amorphous InGaZnO4 generated with a cooling rate of 270 K/ps, O atom (bonded to 2 In, 1 Ga and 1 Zn; 3.50 Å from the defect) at interstitial H (charge -1; as a hydroxyl; nearest metals Zn at 2.2 Å, Zn at 2.3 Å, In at 2.5 Å, In at 2.6 Å and In at 2.7 Å); HSE06 on r²SCAN geometries (remark: such values missed their lab check; a learned potential made the glass; metals trap two of the electrons, and in HSE06 such forms are almost never as stable as charge +1; includes a lasting rearrangement of the glass); C_Q (e²qQ/h) of ¹⁷O: 3.81 MHz